Simulation summary

rev-vdW-DF2//r2SCAN+rVV10 run on amorphous SiO2 with 4.1 Si-CH3 per nm², reaction Ru(PhEt)(Et-chd) → Ru(PhEt)* + Et-chd (Ru(PhEt)(Et-chd) = (1-ethyl-1,4-cyclohexadiene)(ethylbenzene)ruthenium), 1.45 nm² cell (remark: r2SCAN+rVV10 missed its lab check on barriers; a lower path may exist; from a constrained structure, not a true saddle; may include the release of crowding strain; one patch of a glass that a learned potential made; the slab may have a lower form) finished: barrier height measured from the adsorbed state = 2.97 eV, ETS relative to the separated reactants = 2.31 eV
HSE06-D3(BJ)//r2SCAN+rVV10 run on hydroxylated monoclinic ZrO2(-111), with 4.5 bridging OH per nm², carrying the product of O-H* + Ru(EtCp)(dmpd) → O-Ru(EtCp)* + Hdmpd, reaction Ru(EtCp)* + H2 → RuH* + EtCpH, 1.33 nm² cell (remark: not checked against measurements; a barrierless path may exist; from a constrained structure, not a true saddle; includes a rearrangement of the surface) finished: barrier height measured from the adsorbed state = 0.21 eV